Compound	Case	Theory	Remark	O K-edge XAS peak cross-section (1st of 3 peaks) [Mb]	Peak absorption cross section at the oxygen K edge (2nd peak out of 3) [Mb]	O K-edge NEXAFS cross section at the 3rd of 3 maxima [Mb]
In-Zn-O in the amorphous phase (In:Zn at. ratio 2:1)	O atom (neighbours Zn at 1.93 Å (which has 4 O), Zn at 2.03 Å (4 O), Zn at 2.05 Å (4 O), In at 2.22 Å (6 O)), undefected host, quenched structure no. 1, broadening width 1 eV, energies corrected to reproduce the experimental peak in ZnO	r2SCAN with half a core hole	not checked against measurements; a learned potential made the glass	1.25	0.61	0.47